Simulation summary

DFT-PBEsol predicts that the band of the Si-O stretch of O bonded to Hf and Si (mixed with the bend of OH bonded to Hf and Si; the higher in wavenumber of 2 such; one mode per cell) at the reacting site after the step O-H* + O-Hf(OH)3* → (O)2Hf(OH)2* + H2O (earlier: HfCl4 binds at O-H and loses Cl as HCl, then H2O replaces the grafted group's Cl with OH, releasing HCl (three times)) on a-SiO2 (4.1 OH/nm²) (slab model with a cell area of 1.5 nm²) (remark: not checked against measurements; one small patch, and a learned potential made the glass; the product may have lower forms; rough, from few k-points) has an infrared intensity (per cell, summed over both in-plane directions) of 33 km/mol.